Sc6Os6AuGa16 [Fm-3m] was studied in DFT-r2SCAN, where its density equals 9.32 g/cc, its energy relative to the most stable decomposition products equals 32 meV/atom, its cohesive energy equals 4.69 eV/atom and its N(EF) equals 0.49 per eV per atom.
CsSc3Te5 [C2/m] was studied in r²SCAN+rVV10, where its density equals 5.10 g/cc, its energy relative to the most stable decomposition products equals -8 meV/atom and its cohesive energy equals 4.38 eV/atom.
Within r²SCAN+rVV10, RbBaPdTaO6 [F-43m, #216] is found to have a density of 7.82 g/cc, an energy relative to the most stable decomposition products of 72 meV/atom and a cohesive energy of 5.55 eV/atom.
TiSi2O6 [C2/c, #15] was studied in DFT-r2SCAN, where its density equals 2.64 g/cc, its energy relative to the most stable decomposition products equals 51 meV/atom and its cohesive energy equals 6.52 eV/atom.
ZrAu2 [I4/mmm] (no spin) was studied in DFT-r2SCAN, where its density equals 14.33 g/cc, its cohesive energy equals 4.81 eV/atom and its N(EF) equals 0.598 per eV per atom.
Within DFT-r2SCAN, lithium indium zirconium nitride (Li2In3Zr10N15) [C2, #5] is found to have a density of 6.81 g/cc, an energy relative to the most stable decomposition products of 178 meV/atom, a cohesive energy of 5.99 eV/atom and a N(EF) of 0.13 per eV per atom.
Within DFT-r2SCAN, sodium aluminum oxide (Na3AlO2) [P-3m1, #164] is found to have a density of 2.39 g/cc, a cohesive energy of 3.77 eV/atom and a N(EF) of 0.111 per eV per atom.
NbTe4 [P4/ncc] was studied in r²SCAN+rVV10, where its density equals 6.75 g/cc, its energy relative to the most stable decomposition products equals -28 meV/atom, its cohesive energy equals 3.74 eV/atom and its N(EF) equals 0.15 per eV per atom.
Within r²SCAN+rVV10, silver zinc gallium sulfide (AgZnGaS3) [Cm, #8] is found to have a density of 4.55 g/cc, an energy relative to the most stable decomposition products of 22 meV/atom and a cohesive energy of 3.55 eV/atom.
Within DFT-r2SCAN, Mo3Ni20B6 [Imm2] is found to have a density of 8.84 g/cc, an energy relative to the most stable decomposition products of 37 meV/atom, a cohesive energy of 5.27 eV/atom and a N(EF) of 0.72 per eV per atom.
Within r²SCAN+rVV10, the Ba-Sr-Pt compound BaSrPt [F-43m, #216] is found to have a density of 6.66 g/cc, a cohesive energy of 4.07 eV/atom and a N(EF) of 0.336 per eV per atom.
CaY7Si8Te24 [R3, #146] was studied in DFT-r2SCAN, where its density equals 4.71 g/cc, its energy relative to the most stable decomposition products equals 32 meV/atom, its cohesive energy equals 3.96 eV/atom and its N(EF) equals 0.39 per eV per atom.